DFT results

cyclic adsorbate cyclo[C(CH₂CH₃)CH₂CH₂CH₂CH] on a Rh(211) slab | detailed balance with unit sticking on r2SCAN+rVV10//rev-vdW-DF2 (remark: the same calculation in rev-vdW-DF2 missed its lab check on binding energies; the slab's lower magnetic state isn't used) | log10 of the thermal desorption rate constant k_des in s⁻¹ at 200 °C -7.5 | log10 of the thermal desorption rate constant k_des in s⁻¹ at 300 °C -3.1 | log10 of the thermal desorption rate constant k_des in s⁻¹ at 400 °C -0.1
MoI₃ adsorbed on the Mo/N-terminated (001) surface of β-Mo₂N | detailed balance with unit sticking on r2SCAN+rVV10//rev-vdW-DF2 (remark: the same calculation in rev-vdW-DF2 missed its lab check on binding energies; some starts fell apart, so it may be short-lived) | log10 of the thermal desorption rate constant k_des in s⁻¹ at 200 °C -42.5 | log10 of the thermal desorption rate constant k_des in s⁻¹ at 300 °C -31.9 | log10 of the thermal desorption rate constant k_des in s⁻¹ at 400 °C -24.6
CH₃NCNCH₃ on Si-terminated CoSi₂(111) | detailed balance with unit sticking on optB88-vdW//rev-vdW-DF2 (remark: the same calculation in rev-vdW-DF2 missed its lab check on binding energies) | log10 of the thermal desorption rate constant k_des in s⁻¹ at 200 °C -5.9 | log10 of the thermal desorption rate constant k_des in s⁻¹ at 300 °C -1.6 | log10 of the thermal desorption rate constant k_des in s⁻¹ at 400 °C 1.4
CH₃CH₂OH adsorbed on the Ir (111) facet | detailed balance with unit sticking on r2SCAN+rVV10//rev-vdW-DF2 (remark: the same calculation in rev-vdW-DF2 missed its lab check on binding energies) | log10 of the thermal desorption rate constant k_des in s⁻¹ at 200 °C 6.6 | log10 of the thermal desorption rate constant k_des in s⁻¹ at 300 °C 8.2 | log10 of the thermal desorption rate constant k_des in s⁻¹ at 400 °C 9.4
CH₃C(CH₂)OH adsorbed on the Ni (111) facet | detailed balance with unit sticking on optB88-vdW//rev-vdW-DF2 (remark: the same calculation in rev-vdW-DF2 missed its lab check on binding energies) | log10 of the thermal desorption rate constant k_des in s⁻¹ at 200 °C 6.3 | log10 of the thermal desorption rate constant k_des in s⁻¹ at 300 °C 8.2 | log10 of the thermal desorption rate constant k_des in s⁻¹ at 400 °C 9.6
SiCl₃CH₂CHCH₂ on Si-terminated NiSi₂(111) | detailed balance with unit sticking on rev-vdW-DF2 (remark: this method missed its lab check on binding energies) | log10 of the thermal desorption rate constant k_des in s⁻¹ at 200 °C 7.4 | log10 of the thermal desorption rate constant k_des in s⁻¹ at 300 °C 9.4 | log10 of the thermal desorption rate constant k_des in s⁻¹ at 400 °C 10.8
CH₃NCH₂ on Si-terminated TaSi₂(101̄2) | detailed balance with unit sticking on rev-vdW-DF2 (remark: this method missed its lab check on binding energies) | log10 of the thermal desorption rate constant k_des in s⁻¹ at 200 °C -1.5 | log10 of the thermal desorption rate constant k_des in s⁻¹ at 300 °C 2.0 | log10 of the thermal desorption rate constant k_des in s⁻¹ at 400 °C 4.3
Al(N(CH3)2)2(iPr-amd) adsorbed on Al/Ni-terminated NiAl(110), iPr-amd: N,N'-diisopropylacetamidinate | detailed balance with unit sticking on r2SCAN+rVV10//rev-vdW-DF2 (remark: the same calculation in rev-vdW-DF2 missed its lab check on binding energies) | log10 of the thermal desorption rate constant k_des in s⁻¹ at 200 °C 0.5 | log10 of the thermal desorption rate constant k_des in s⁻¹ at 300 °C 4.3 | log10 of the thermal desorption rate constant k_des in s⁻¹ at 400 °C 6.9
AlHF₂ on Al-terminated Al₃Ta(110) | detailed balance with unit sticking on r2SCAN+rVV10//rev-vdW-DF2 (remark: the same calculation in rev-vdW-DF2 missed its lab check on binding energies) | log10 of the thermal desorption rate constant k_des in s⁻¹ at 200 °C -7.5 | log10 of the thermal desorption rate constant k_des in s⁻¹ at 300 °C -3.2 | log10 of the thermal desorption rate constant k_des in s⁻¹ at 400 °C -0.2
Mo((CH3)3CN)2(N(CH3)2)2 adsorbed on Mo/Si-terminated tetragonal MoSi2(110) | detailed balance with unit sticking on r2SCAN+rVV10//rev-vdW-DF2 (remark: the same calculation in rev-vdW-DF2 missed its lab check on binding energies) | log10 of the thermal desorption rate constant k_des in s⁻¹ at 200 °C -10.8 | log10 of the thermal desorption rate constant k_des in s⁻¹ at 300 °C -4.7 | log10 of the thermal desorption rate constant k_des in s⁻¹ at 400 °C -0.4
N₂H₄ adsorbed on the Ru (101̄1) facet | detailed balance with unit sticking on optB88-vdW//rev-vdW-DF2 (remark: the same calculation in rev-vdW-DF2 missed its lab check on binding energies) | log10 of the thermal desorption rate constant k_des in s⁻¹ at 200 °C -1.2 | log10 of the thermal desorption rate constant k_des in s⁻¹ at 300 °C 2.0 | log10 of the thermal desorption rate constant k_des in s⁻¹ at 400 °C 4.2
BHBr₂ adsorbed on the Mo (321) facet | detailed balance with unit sticking on RPBE//rev-vdW-DF2 (remark: the same calculation in rev-vdW-DF2 missed its lab check on binding energies) | log10 of the thermal desorption rate constant k_des in s⁻¹ at 200 °C -2.3 | log10 of the thermal desorption rate constant k_des in s⁻¹ at 300 °C 1.0 | log10 of the thermal desorption rate constant k_des in s⁻¹ at 400 °C 3.3